Task: estimate the LAK result for Ni5Fe3 in #65.
Answer: calculated band-gap energy 0.00 eV